Calculated properties

With ωB97M(2)//PBE0-D3(BJ), we obtain for the gas-phase reaction Ge2H6 + NH3 → GeH3(NH2) + GeH4 (remark: not checked against measurements) a ΔrH(298 K) of 31.8 kJ/mol. With RPBE//PBE0-D3(BJ), we obtain for the gas-phase reaction Ti(N(CH3)2)3Cp → Ti(N(CH3)2)2Cp + N(CH3)2 (remark: not checked against measurements) a heat of reaction, ΔH, at 298 K of 218.8 kJ/mol. With CCSD(T)//ωB97X-D3(BJ), we obtain for the gas-phase oxidative-addition pathway from Ru(CO)3 + HI to RuHI(CO)3 (remark: the same calculation in ωB97M-V missed its lab check on transition metals' reaction enthalpies) a reaction enthalpy ΔH_r (298 K) of -243.6 kJ/mol. Calculations on the gas-phase reaction MoF6 + NH3 → MoF5(NH2) + HF with r2SCAN-D4//PBE0-D3(BJ) (remark: not checked against measurements) yield a ΔrH(298 K) of 39.5 kJ/mol.